crystal & case & functional & remark & result \\
\hline
rhombohedral LaAlO$_3$ & complex formed by interstitial hydrogen and an oxygen vacancy, charge +1, atom: O with 2 Al at 1.88 to 1.93 Å and 4 La at 2.59 to 2.81 Å, 2.6 Å from the defect & r2SCAN ΔSCF & such values missed their lab check; the H fills the vacancy & binding-energy shift of the O 1s photoemission peak from its position in the defect-free material 0.22 eV; O 1s initial-state CLS vs. defect-free bulk 0.28 eV; screening contribution to the O 1s binding-energy shift with respect to the pristine crystal -0.06 eV \\
amorphous Al$_2$O$_3$ with an amorphous ZrO$_2$ overlayer & O atom (bonded to 3 Zr at 2.03 to 2.35 Å; 3.6 Å from the defect's centre; 1.7 Å into the amorphous ZrO2 from the interface) at interstitial H (charge -1; 4.0 Å into the amorphous ZrO2 from the interface) in a stack & HSE06 ΔSCF & atoms' shifts narrowly missed their lab check; one small model of the interface; includes a wider rearrangement of the stack & oxygen 1s binding energy minus its average over the interior of the amorphous ZrO$_2$ lacking the defect -0.70 eV \\